Calculated properties

loss of neutral C6H6 on electron ionization of gas-phase Ru(C6H6) to leave Ru⁺ and 2 free electrons | B2GP-PLYP-D3(BJ)//ωB97X-D3(BJ) (remark: not checked against measurements; an atom's spin-orbit lowering may be too small) | thermochemical threshold energy at 0 K: 9.24 eV
gas-phase dissociation Zn(NHMe) → Zn + NHMe | CCSD(T)//ωB97X-D3(BJ) (remark: not checked against measurements) | bond dissociation energy at 0 K: 0.73 eV
In-Zn-O in the amorphous phase (In:Zn at. ratio 1:2), In atom (neighbours O at 2.06, 2.09, 2.10, 2.10 and 2.32 Å; nearest metal Zn at 2.85 Å; 2.62 Å from the defect) at interstitial H (charge 0; as H on metal; nearest metals Zn at 2.2 Å, In at 2.5 Å, In at 2.6 Å, In at 2.9 Å and Zn at 3.0 Å) | LAK on r2SCAN geometries (remark: a learned potential made the glass; the structure isn't a minimum in HSE06; this form is never the stable one in HSE06) | net s spin on the atom (in its PAW sphere): -0.003 electrons | net p spin on the atom (in its PAW sphere): -0.004 electrons | net d spin on the atom (in its PAW sphere): 0.001 electrons
an O vacancy near the interface of amorphous HfO2 on amorphous InGaZn4O7, 0.6 Å into the amorphous InGaZn4O7 from interface 1, at a site bonded to 1 Ga + 1 Hf + 1 Zn | TASK (remark: one site in one model; a nearby site is lower; a lower state of another sort isn't counted; includes a wider rearrangement of the stack; not converged with the cell's size; a lower structure may be missing; the same calculation in HSE06 missed its lab check) | effective correlation energy U (charge +1): -0.83 eV
a free-standing (100) film of 8 cation layers cut from anatase (I41/amd) TiO2, 2×1 cell, with 2 H2O taken up on each face per 72 Å² cell | r2SCAN+rVV10 (remark: not checked against measurements) | surface stress along the cell's 7.55 Å edge (positive if tensile): 1.82 N/m | surface stress perpendicular to the cell's 7.55 Å edge (positive if tensile): 1.23 N/m | magnitude of the shear surface stress along the cell's 7.55 Å edge: 0.00 N/m
monoclinic HfO2 in P21/c, Ni on Hf's site, net spin 2 μB at charge +2 and 1 μB at charge +1 | DD-r2SCAN (remark: the same atoms are lower as another defect; such values missed their lab check) | vertical emission energy if radiative (electron capture at charge +2): 4.65 eV
clean Si(001)-2×1, reaction NH3(g) → NH2* + H* (dissociative adsorption; NH2 goes to the Si atom and H to the Ge atom) at the two atoms of one dimer (bare Si and bare Ge), 2.36 nm² cell | transition-state theory on RPBE//r2SCAN+rVV10 (remark: r2SCAN+rVV10 missed its lab check on barriers) | log10 of the rate constant of crossing the barrier in s⁻¹ (from the adsorbed state, 800 °C): 7.7 | log10 of the rate constant of crossing the barrier in s⁻¹ (from the adsorbed state, 1000 °C): 8.6
zinc segregated at the Mo(001)∥TiN(001) coincidence interface, solute coverage 1 atom per 0.79 nm², 8:9 coincidence cell, 45° rotation, TiN strained -0.7% and -0.7% | RPBE (remark: the same calculation in r2SCAN missed its lab check; an idealized interface, with no sites tried inside the TiN) | Rice-Wang change in the work of separation per solute atom (negative if embrittling) (solute on the TiN fracture surface): 1.97 eV
12.5 cation% Ge-substituted m-phase ZrO2 (P21/c) with sequential dopant filling of contiguous cation layers stacked along the a direction of the polar phase, Zr28Ge4O64 supercell, cell shape and volume relaxed to zero stress | LDA (remark: not checked against measurements) | computed band gap (counting any defect levels): 2.97 eV
amorphous phase of In-Ga-Zn-O with 1:3:2 cation stoichiometry, O atom (bonded to 2 Ga and 1 Zn; 3.17 Å from the defect) at interstitial H (charge +1; as a hydroxyl; nearest metals Zn at 2.4 Å, Ga at 2.4 Å, In at 2.7 Å, Zn at 3.1 Å and In at 3.1 Å) | r2SCAN (remark: not checked against measurements; a learned potential made the glass; without the cell's charged background, about 0.2 eV higher per unit of positive charge; with the core hole its sign may differ) | initial-state O 1s binding-energy shift (relative to its element's mean in the defect-free film): 0.63 eV | initial-state O 1s binding-energy shift (relative to the same atom without the defect): 0.00 eV
gaseous RuHF3, name: trifluorohydridoruthenium | ωB97M-V//ωB97X-D3(BJ) | Ru 4d share of the extra electron's orbital in the relaxed anion: 81 % | Ru 5s share of the extra electron's orbital in the relaxed anion: 11 % | F 2p share of the extra electron's orbital in the relaxed anion: 6 % | root-mean-square radius of the extra electron's orbital in the relaxed anion: 1.2 Å
an O vacancy near the interface of amorphous Al2O3 on amorphous InGaZn4O7, 5.2 Å into the amorphous Al2O3 from interface 1, total charge 0, reaction: the O vacancy + H2 → 2 H on its cations | HISS (remark: one path at one site in one model; may include a change elsewhere in the stack; not checked against measurements) | energy of the final state relative to the neutral site alone and H2 in the gas: -1.22 eV
amorphous phase of In-Ga-Zn-O with 2:1:3 cation stoichiometry, O atom (bonded to 1 In and 3 Zn; 2.98 Å from the defect) at an O vacancy holding one H (charge +1; as H on metal; the missing O was bonded to 2 In and 2 Zn; nearest metals In at 1.9 Å, Zn at 1.9 Å, In at 2.4 Å, Zn at 2.4 Å and Zn at 3.7 Å) | LAK on r2SCAN geometries (remark: such values missed their lab check; a learned potential made the glass) | quadrupole coupling C_Q of ¹⁷O: -2.62 MHz
cubic Y2O3 in Ia-3, Si migration by the vacancy mechanism, path: the lowest for long-range travel, on Y's site, paired with a vacancy of Y, charge -2 | r2SCAN (remark: not checked against measurements) | migration barrier: 2.80 eV
loss of one F atom from adsorbed AlF3 to the Al/Co-terminated CoAl(110) surface, leaving AlF2* and F* | r2SCAN+rVV10//rev-vdW-DF2 (remark: this method puts whole depositions too far uphill; the slab's lower magnetic state isn't used) | reaction energy (each species adsorbed separately): 0.49 eV
gas-phase reaction Si(nPr)Cl3 + NH3 → SiCl3(NH2) + C3H8 | CCSD(T)//PBE0-D3(BJ) | reaction enthalpy at 298 K: -51.7 kJ/mol
α-Al2O3 in #167 | r2SCAN | on-site force constant of O (softest direction): 12.8 eV/Å² | on-site force constant of O (intermediate direction): 19.9 eV/Å² | on-site force constant of O (stiffest direction): 25.5 eV/Å²
dissociative attachment process e + Si(SiH3)F → F + Si(SiH3)⁻ in the gas phase | r2SCAN-D4//ωB97X-D3(BJ) (remark: not checked against measurements) | thermochemical threshold energy at 0 K: 3.91 eV
ZrO2 with the monoclinic P21/c structure, Co acceptors on 9.38% of the cation sublattice, O-site vacancies (4.69%) providing charge compensation, 0 GPa, Zr29Co3O61 quasirandom supercell, single configuration | r2SCAN+rVV10 | mean Born effective charge of Co: 2.24 e | mean Born effective charge of Zr: 5.22 e | mean Born effective charge of O: -2.59 e
the gas-phase reaction MoOF4 + Si(NH2)3 → MoOF3 + SiF(NH2)3, second reactant: a molecular model of a K centre, which is a threefold Si with an unpaired electron; surface modeled: silicon nitride | ωB97X-D3(BJ) (remark: the pair has a much lower bound form, so the molecule may stay on the site instead) | reaction entropy at 298 K and 1 bar: 23.9 J/(mol K) | zero-point contribution to the reaction enthalpy: 1.7 kJ/mol
adsorbed SiClF3 on Si-terminated tetragonal MoSi2(112) | rev-vdW-DF2 | F-Si bond length within the adsorbate: 1.58 Å | Si-Cl bond length within the adsorbate: 2.01 Å
reaction Mo(C6H6)2* + O* → Mo(C6H6)* + cyclo[CH(O)CHCHCHCHCH]* on Mo(110) precovered with 9.1 O per nm², simulation cell of 1.75 nm² in the surface plane | RPBE//rev-vdW-DF2 (remark: the barrier may be far too high, as the path may not begin at the reactant's lowest pose; a lower path, on which other bonds change too, may exist; DFT didn't follow the whole path) | activation barrier from the separately adsorbed reactants: 1.68 eV
monoclinic Ga2O3, Ca substituting for Ga, charge state -1, at the Ga site coordinated by 6 O at 1.94–2.07 Å | r2SCAN | Bader charge of Ga (one atom 3.4 Å from the defect's centre): 1.91 e
amorphous phase of In-Ga-Zn-O with 3:1:1 cation stoichiometry, O atom (bonded to 3 In; to 4 In without the defect; 3.29 Å from the defect) at an O vacancy holding one H (charge +1; as H on metal; the missing O was bonded to 3 In and 1 Ga; nearest metals Ga at 1.7 Å, In at 2.3 Å, In at 2.6 Å, In at 2.7 Å and In at 3.3 Å) | LAK on r2SCAN geometries (remark: such values missed their lab check; a learned potential made the glass; the sign means little, as η is near 1) | quadrupole coupling C_Q of ¹⁷O: -4.28 MHz